DFT results

compound  system  method  remark  spring constant for stretching between lanthanum and the closest carbon atom [eV/Å²]  La–C stretching force constant for the 2nd to 4th nearest C atoms [eV/Å²]
diamond (C)  substitutional lanthanum, zero net charge, N↑ − N↓ = 1  HSE06 hybrid DFT  rough, as its electronic state depends on the k-points; the force constants are rough  19.2  23.5